Calculated properties

1. Y4InC2S [P-6m2]: r²SCAN reflectivity (450 nm) 26 %, reflectivity (550 nm) 36 %, reflectivity (633 nm) 40 %, reflectivity (650 nm) 41 %
2. AgSn3Se6 [R3]: r2SCAN+rVV10 reflectivity (450 nm) 40 %, reflectivity (550 nm) 40 %, reflectivity (633 nm) 36 %, reflectivity (650 nm) 36 %
3. LaAu4Sn12 [Im-3]: r²SCAN reflectivity (450 nm) 69 %, reflectivity (550 nm) 68 %, reflectivity (633 nm) 69 %, reflectivity (650 nm) 68 %
4. LaCu3Al5 [Cmcm]: r²SCAN reflectivity (450 nm) 61 %, reflectivity (550 nm) 61 %, reflectivity (633 nm) 62 %, reflectivity (650 nm) 63 %
5. ordered ZrSn0.5Si0.5Te [P-4m2]: r²SCAN reflectivity (450 nm) 47 %, reflectivity (550 nm) 49 %, reflectivity (633 nm) 47 %, reflectivity (650 nm) 47 %
6. Li3Ni3Sn2 [R3m]: r²SCAN reflectivity (450 nm) 39 %, reflectivity (550 nm) 46 %, reflectivity (633 nm) 59 %, reflectivity (650 nm) 60 %
7. CaZrCu4Al2 [P-6m2]: r²SCAN reflectivity (450 nm) 49 %, reflectivity (550 nm) 49 %, reflectivity (633 nm) 48 %, reflectivity (650 nm) 48 %
8. V2C [P-3m1]: r²SCAN reflectivity (450 nm) 54 %, reflectivity (550 nm) 58 %, reflectivity (633 nm) 55 %, reflectivity (650 nm) 54 %
9. CoNiIr [Imm2]: r²SCAN reflectivity (450 nm) 65 %, reflectivity (550 nm) 66 %, reflectivity (633 nm) 69 %, reflectivity (650 nm) 69 %
10. SrRhSi2 [R-3m]: r²SCAN reflectivity (450 nm) 35 %, reflectivity (550 nm) 38 %, reflectivity (633 nm) 40 %, reflectivity (650 nm) 40 %
11. LaAu5 [F-43m]: r²SCAN reflectivity (450 nm) 56 %, reflectivity (550 nm) 42 %, reflectivity (633 nm) 55 %, reflectivity (650 nm) 61 %
12. Ra3Mg2As4 [C2/m]: r2SCAN+rVV10 reflectivity (450 nm) 36 %, reflectivity (550 nm) 34 %, reflectivity (633 nm) 31 %, reflectivity (650 nm) 31 %
13. AuRhTe4 [C2/m]: r2SCAN+rVV10 reflectivity (450 nm) 61 %, reflectivity (550 nm) 65 %, reflectivity (633 nm) 65 %, reflectivity (650 nm) 65 %
14. HfNi2Ir [P4/mmm]: r²SCAN reflectivity (450 nm) 63 %, reflectivity (550 nm) 59 %, reflectivity (633 nm) 56 %, reflectivity (650 nm) 56 %
15. Co2RhPd [P4/mmm]: r²SCAN reflectivity (450 nm) 66 %, reflectivity (550 nm) 68 %, reflectivity (633 nm) 68 %, reflectivity (650 nm) 68 %
16. Mg3In8 [C2/m]: r²SCAN reflectivity (450 nm) 90 %, reflectivity (550 nm) 90 %, reflectivity (633 nm) 90 %, reflectivity (650 nm) 90 %
17. Nb12SnSb3 [Pmmm]: r²SCAN reflectivity (450 nm) 55 %, reflectivity (550 nm) 56 %, reflectivity (633 nm) 56 %, reflectivity (650 nm) 57 %
18. Zr5NbRu6 [Immm]: r²SCAN reflectivity (450 nm) 52 %, reflectivity (550 nm) 51 %, reflectivity (633 nm) 54 %, reflectivity (650 nm) 54 %
19. Sr2Zn7 [R-3m]: r²SCAN reflectivity (450 nm) 64 %, reflectivity (550 nm) 62 %, reflectivity (633 nm) 69 %, reflectivity (650 nm) 71 %
20. Y3RhPd2In2Sn [Amm2]: r²SCAN reflectivity (450 nm) 47 %, reflectivity (550 nm) 47 %, reflectivity (633 nm) 47 %, reflectivity (650 nm) 47 %
21. LaCu2GaSn [P4/nmm]: r²SCAN reflectivity (450 nm) 44 %, reflectivity (550 nm) 46 %, reflectivity (633 nm) 50 %, reflectivity (650 nm) 50 %
22. BiSc6Te5 [C2/m]: r2SCAN+rVV10 reflectivity (450 nm) 32 %, reflectivity (550 nm) 25 %, reflectivity (633 nm) 24 %, reflectivity (650 nm) 24 %
23. Zn3Ga4Al2 [P3m1]: r²SCAN reflectivity (450 nm) 93 %, reflectivity (550 nm) 93 %, reflectivity (633 nm) 93 %, reflectivity (650 nm) 93 %
24. Hf5Ga3 [P63/mcm]: r²SCAN reflectivity (450 nm) 49 %, reflectivity (550 nm) 59 %, reflectivity (633 nm) 53 %, reflectivity (650 nm) 53 %
25. ZrBe [Cmcm]: r²SCAN reflectivity (450 nm) 43 %, reflectivity (550 nm) 47 %, reflectivity (633 nm) 51 %, reflectivity (650 nm) 52 %
26. Ta4BP [P4/mcc]: r²SCAN reflectivity (450 nm) 51 %, reflectivity (550 nm) 53 %, reflectivity (633 nm) 55 %, reflectivity (650 nm) 56 %
27. La2IrSn2 [C2/m]: r²SCAN reflectivity (450 nm) 46 %, reflectivity (550 nm) 48 %, reflectivity (633 nm) 49 %, reflectivity (650 nm) 48 %
28. La6BiP2Se3 [C2/m]: r2SCAN+rVV10 reflectivity (450 nm) 28 %, reflectivity (550 nm) 27 %, reflectivity (633 nm) 21 %, reflectivity (650 nm) 20 %
29. V2RhGa [I4/mmm]: r²SCAN reflectivity (450 nm) 59 %, reflectivity (550 nm) 59 %, reflectivity (633 nm) 61 %, reflectivity (650 nm) 60 %
30. VMo5Al2 [P-4m2]: r²SCAN reflectivity (450 nm) 58 %, reflectivity (550 nm) 59 %, reflectivity (633 nm) 59 %, reflectivity (650 nm) 59 %
31. W5Sb4 [I4/m]: r²SCAN reflectivity (450 nm) 43 %, reflectivity (550 nm) 43 %, reflectivity (633 nm) 46 %, reflectivity (650 nm) 47 %
32. Ba2CaPd3Bi4 [P-4m2]: r2SCAN+rVV10 reflectivity (450 nm) 39 %, reflectivity (550 nm) 33 %, reflectivity (633 nm) 35 %, reflectivity (650 nm) 35 %